Calculated properties

crystal	space group	functional	small-sphere absorption in water over the 400–700 nm range [μm²/μm³]	small-sphere absorption in water over the 700–1350 nm range [μm²/μm³]
LuCu6O8Br	Fm-3m	r2SCAN	20	7.1
BaPtAl3	I4mm	r2SCAN	23	4.4
SrCu2Zn9	I41/amd	r2SCAN	12	3.6
Mg5CuGa4	P4/mmm	r2SCAN	12	0.93